Simulation summary

| compound | system | theory | remark | result |
|---|---|---|---|---|
| OH-terminated α-cristobalite SiO$_2$(101) with 4.9 single Si-OH groups per nm² | band of the O-H stretch of OH bonded to Si (the lower in wavenumber of 2 such; one mode per cell) at the reacting site before the step O-SiH2I* + H2O → O-SiH2(OH)* + HI (earlier: SiH2I2 binds at O-H and loses I as HI), 1.6 nm² cell | rev-vdW-DF2 | not checked against measurements | IR intensity per cell with the field normal to the surface 150 km/mol |
| a-InGaO (In:Ga = 1:1) | In atom (bonded to 6 O; 3.39 Å from the defect) at interstitial H (charge -1; as a hydroxyl; nearest metals Ga at 2.4 Å, In at 2.6 Å, Ga at 2.9 Å, Ga at 3.0 Å and Ga at 3.1 Å) | HSE06 on r2SCAN geometries | such values missed their lab check, which had only other elements; a learned potential made the glass; metals trap two of the electrons, and in HSE06 such forms are almost never as stable as charge +1; includes a lasting rearrangement of the glass | QCC C_Q for In-115 -195 MHz |
| reaction Ru(C6H6)(chd)* + O* → Ru(C6H6)* + cyclo[CH(O)CH2CH2CHCHCH]* on Ru(0001) precovered with 7.5 O per nm² | 1.59 nm² cell, chd: 1,3-cyclohexadiene | RPBE//rev-vdW-DF2 | only an estimate, as no saddle converged | barrier height from the separately adsorbed reactants 5.18 eV |
| Zn in place of one Ta atom 4.2 Å below the Si-terminated TaSi2(10-12) surface | - | rev-vdW-DF2 | - | Zn height above the topmost atoms of the clean surface -4.05 Å; distance of Zn from the ideal lattice position 0.18 Å; shortest d(Zn–Si) 2.59 Å; shortest d(Zn–Ta) 3.00 Å; net Bader charge of Zn 0.27 e; maximal displacement magnitude among host atoms 0.17 Å |
| a-Ta$_2$O$_5$ (4.7 OH/nm²) | reaction [C5H7O2]* + Hf(NMe2)4 → NMe2* + [C5H7O2]Hf(NMe2)3* (Hf(NMe2)4 = tetrakis(dimethylamido)hafnium) at a full inhibitor layer of acetylacetone (enol) (bound by Hacac + OH* → C5H7O2* + H2O; 3.1 per nm²), 1.27 nm² cell | rev-vdW-DF2//r2SCAN+rVV10 | not checked against measurements; an unconfirmed saddle; one patch of a glass that a learned potential made; the slab has a lower form | apparent activation energy relative to the separated reactants 1.10 eV; reaction barrier from the adsorbed state 1.85 eV |
| HBr/ε-TaN(10$\bar{1}$1) (N-terminated surface) | - | r2SCAN+rVV10//rev-vdW-DF2 | the same calculation in rev-vdW-DF2 missed its lab check on binding energies | adsorption Gibbs free energy ΔG$_{ads}$(T, p) at T = 200 °C and p = 10 Pa, harmonic approximation 0.12 eV; adsorption Gibbs free energy ΔG$_{ads}$(T, p) at T = 300 °C and p = 10 Pa, harmonic approximation 0.34 eV; adsorption Gibbs free energy ΔG$_{ads}$(T, p) at T = 400 °C and p = 10 Pa, harmonic approximation 0.55 eV |
| bixbyite indium sesquioxide | N dopant on an O site adjacent to a Ge dopant on an In site (N$_{O}$–Ge$_{In}$), charge +3, spin 1/2, on the In site with 6 O at a mean 2.19 Å, about C1 symmetry | HSE06 | - | net unpaired spin on all germanium atoms combined 0.00 electrons; net unpaired spin on all indium atoms combined 0.02 electrons; net unpaired spin on all nitrogen atoms combined 0.70 electrons; net unpaired spin on all oxygen atoms combined 0.28 electrons |
| unsupported (110) nanosheet comprising 8 cationic layers of orthorhombic Pca21-HfO$_2$ | polar axis c, at -3% biaxial strain, bare | HSE06 on r2SCAN+rVV10 geometries | not checked against measurements; it may have no barrier to the lower form; only metastable; the k-mesh can miss a band edge | E$_{ea}$ relative to the bulk conduction-band edge (mean of both sides) 0.65 eV |